DFT results

Formula & Symmetry & Theory & Result \\
\hline
SrIn₂SnCl₆ (strontium indium tin chloride) & #146 & r²SCAN+rVV10 & occupation n_5s per In atom 1.9; occupied In 5s band center relative to the valence band maximum -2.09 eV; occupation n_5p per In atom 0.9; occupation n_5s per Sn atom 1.9; occupied Sn 5s band center relative to the valence band maximum -4.84 eV; occupation n_5p per Sn atom 1.3 \\
Sc₅MoN₆ (scandium molybdenum nitride) & #12 & HSE & calculated band gap 0.23 eV \\
AgPSe₄ & #2 & r²SCAN+rVV10 & V_zz(P) -0.63 ×10²¹ V/m²; η_Q(P) 0.93 \\
Sc-Zr-Pt-Ga compound ScZrPt₄Ga₂ & #187 & r²SCAN & occupation n_4s per Ga atom 1.2; barycentre of the filled part of the Ga 4s band referenced to the Fermi energy -7.16 eV; occupation n_4p per Ga atom 2.4; barycentre of the filled part of the Ga 4p band referenced to the Fermi energy -3.71 eV \\
LaUO₂Cl₂ & #99 & r²SCAN+U shifted to the HSE06 gap & refractive index perpendicular to the c axis at 589 nm 2.19; n_c(589 nm) 2.12 \\
RbMnRuAs₂ (rubidium manganese ruthenium arsenide) & #119 & r²SCAN & formation energy from the elements -0.51 eV per atom \\
C₂₂H₁₂MnO₈ & #2 & r²SCAN+rVV10 & average Mn Bader charge 1.64 e; average H Bader charge 0.17 e; average C Bader charge 0.29 e; average O Bader charge -1.27 e \\
Ca₂TiO₄ (calcium titanium oxide) & #139 & r²SCAN & electron band mass 0.65 mₑ \\
bismuth ferrite & #167 & r²SCAN+U & m_n* parallel to the (001) plane 1.1 mₑ; electron m* (∥ c) 0.40 mₑ \\
Mg-Pd-Ag compound Mg₄Pd₂Ag & #166 & r²SCAN & ε_1 at 633 nm -17; absorptive part ε_2 of the complex permittivity for 633 nm light 8.3 \\
COSCl₂ & #14 & r²SCAN+rVV10 & occupation n_2p per C atom 1.8; occupied C 2p band center relative to the valence band maximum -5.78 eV; occupation n_2p per O atom 4.5; occupied O 2p band center relative to the valence band maximum -4.05 eV; occupation n_3p per S atom 3.5; occupied S 3p band center relative to the valence band maximum -3.03 eV \\
Li₅NBr₂ & #71 & r²SCAN & occupation n_2p per N atom 5.0; occupied N 2p band center relative to the valence band maximum -0.23 eV; occupation n_4p per Br atom 5.7; occupied Br 4p band center relative to the valence band maximum -3.78 eV \\
MgCuSn2P4 & I-4 & r²SCAN & V_zz(Mg) -0.15 ×10²¹ V/m²; η_Q(Mg) 0.00; unsigned quadrupole coupling constant (QCC) of Mg 0.721 MHz; position of the highest-frequency peak in the magnesium NQR spectrum 0.216 MHz; V_zz(Cu) 0.70 ×10²¹ V/m²; η_Q(Cu) 0.00 \\
Ba₂GeSe₄ & #11 & r²SCAN+SOC & SOC-corrected r2SCAN band gap 1.79 eV \\
Ni-Au-Al compound NiAuAl & #107 & r²SCAN & N(E_F) with SOC 0.37 per eV per atom \\
EuHo₂S₄ (europium holmium sulfide) & #62 & r²SCAN & DOS effective mass m_d* of the conduction band 0.75 mₑ; effective density of states for electrons at T = 300 K 1.6e+19 cm^-3; energy difference from the first conduction band to the next with the same spin 0.25 eV; density of states effective mass of holes 41 mₑ; effective valence band density of states (300 K) 6.5e+21 cm^-3; ΔE to next VB (same spin) 0.00 eV \\
FePt9Zn2 & P4/mmm & r²SCAN & elastic stiffness C11 318 GPa; elastic stiffness C12 199 GPa; elastic stiffness C13 204 GPa; elastic stiffness C33 312 GPa; elastic stiffness C44 104 GPa; elastic stiffness C66 105 GPa \\
LiCrSi₂O₆ pyroxene & #15 & r²SCAN+U & occupation n_3d per Cr atom 4.0; occupied Cr 3d band center relative to the valence band maximum -2.00 eV; occupation n_3p per Si atom 0.9; occupied Si 3p band center relative to the valence band maximum -5.25 eV; occupation n_2p per O atom 5.2; occupied O 2p band center relative to the valence band maximum -3.48 eV \\
LiBaRh₂As₂ (lithium barium rhodium arsenide) & #164 & r²SCAN & unsigned quadrupole coupling constant (QCC) of Ba 31.7 MHz; position of the highest-frequency peak in the barium NQR spectrum 15.9 MHz; V_zz(Rh) 4.78 ×10²¹ V/m²; η_Q(Rh) 0.00; V_zz(As) -4.82 ×10²¹ V/m²; η_Q(As) 0.00 \\
BiNiTe (bismuth nickel telluride) & #31 & r²SCAN & occupation n_6s per Bi atom 1.9; barycentre of the filled part of the Bi 6s band referenced to the Fermi energy -11.17 eV; occupation n_6p per Bi atom 3.1; barycentre of the filled part of the Bi 6p band referenced to the Fermi energy -3.27 eV; occupation n_3d per Ni atom 8.9; barycentre of the filled part of the Ni 3d band referenced to the Fermi energy -2.13 eV \\
NdCrGe₃ (neodymium chromium germanide) & #194 & r²SCAN & formation energy from the elements -0.44 eV per atom \\
Ba2PtGa & P21/m & r²SCAN & calculated band gap 0.00 eV \\
TlPbPO₄ & #11 & r²SCAN+rVV10 shifted to the HSE06 gap & static index of refraction (electronic only) 1.93; optical dielectric constant 3.72; n at 589 nm 1.98; birefringence Δn at long wavelengths 0.027; birefringence at 589 nm 0.032; reciprocal dispersive power 27 \\
Ti-Nb-Rh compound Ti₃NbRh₂ & #123 & r²SCAN & shear elastic modulus 42.7 GPa; modulus of elasticity in tension 119 GPa; Poisson's ratio 0.39; crystal density 7.88 g cm⁻³; bulk modulus 178 GPa; universal anisotropy 4.7 \\